Computed values

| Compound | Space group | Case | Theory | Remark | Result | expt. |
|---|---|---|---|---|---|---|
| CsBeHBr2 | P212121 | - | r2SCAN+rVV10 | - | ΔEf -1.23 eV/atom | - |
| KCuZnTe2 | Cccm, orthorhombic | - | r²SCAN | - | total magnetic moment per atom 0.00 μ_B/atom | - |
| TiTaCrB6 | P-6m2, hexagonal | - | r²SCAN | - | volumetric mass density 7.46 g/cm3; signed distance to the hull of all other phases (positive above) 6 meV per atom; cohesive energy 6.66 eV/atom; density of states at the Fermi level 0.20 per eV per atom | - |
| UPdAs2 | P4/nmm, tetragonal | - | r²SCAN | - | V/N 19.4 Å3/atom | - |
| VMo2P3 | P-6m2, hexagonal | - | r²SCAN | - | shear modulus 135 GPa; modulus of elasticity in tension 333 GPa | - |
| ScPt2Be | Amm2 | - | r²SCAN | - | ΔEf -0.91 eV/atom | - |
| Mg2Ni3O8 | C2/m, monoclinic | spin-unpolarized | r2SCAN+U | - | V/N 9.6 Å3/atom | - |
| LiCaAlF6 | P-31c | - | r²SCAN | - | ΔEf -3.87 eV/atom | - |
| CsCdAs | P63/mmc | compare: structure | PBE against the same structure | - | PBE energy relative to the lower-energy structure reported in the trial 8 meV per atom | - |
| ordered Ge0.5Si0.5H | P2_13, cubic | - | HSE | - | computed direct gap Eg^dir 3.76 eV | - |
| AgP2O6 | P2_1, monoclinic | - | r²SCAN | - | total magnetic moment per atom 0.00 μ_B/atom | - |
| CuZnGa4S8 | P1 | - | GGA-PBEsol | the magnetic order is undecided | maximum local magnetic moment 0.17 μB; saturation magnetic polarisation Js 0.03 T; abs(P(EF)) 39 %; E(lowest non-FM order) − E(FM) 1 meV per magnetic atom | - |
| MgPdAs | Pnma, orthorhombic | - | r²SCAN | - | ΔEf -0.57 eV/atom | - |
| Ce3Sn | Pm-3m | - | r²SCAN | - | maximum local magnetic moment 1.38 μB; saturation magnetic polarisation Js 0.50 T; abs(P(EF)) 41 %; E(lowest non-FM order) − E(FM) 37 meV per magnetic atom | - |
| Cu3NiO4 | P-1, triclinic | - | r²SCAN | - | maximum local magnetic moment 1.55 μB; saturation magnetic polarisation Js 0.15 T | - |
| GdBrF | R3m, rhombohedral | - | r2SCAN+rVV10 | - | volumetric mass density 6.57 g/cm3; signed distance to the hull of all other phases (positive above) 210 meV per atom; cohesive energy 4.98 eV/atom | - |
| YZnInO4 | R3m, rhombohedral | - | HSE | - | computed E_gap 3.28 eV | - |
| Na5Rh2OsO8 | C2/m | - | r²SCAN | - | total magnetic moment per atom 0.00 μ_B/atom | - |
| RbTiCl3 | P6_3/mmc, hexagonal | - | r2SCAN+rVV10 | - | ΔEf -2.10 eV/atom | RbTiCl3 (phase not stated): formation enthalpy -246.6 kcal/mol |
| ScZnAl | P4122 | - | r²SCAN | - | ΔEf -0.47 eV/atom | - |
| Cs2BaAsI | P6_3/mmc, hexagonal | - | GGA-PBE | - | total magnetic moment per atom 0.00 μ_B/atom | - |
| LiCrO2 | P6_3mc, hexagonal | - | r2SCAN+rVV10 | - | volumetric mass density 4.35 g/cm3; signed distance to the hull of all other phases (positive above) 35 meV per atom; cohesive energy 5.20 eV/atom | - |
| MnNi3Be4 | I4/mmm, tetragonal | - | r2SCAN+rVV10 | - | ΔEf -0.36 eV/atom | - |
| NaGd3N2F4 | P-3m1, trigonal | - | GGA-PBE | - | total magnetic moment per atom 0.00 μ_B/atom | - |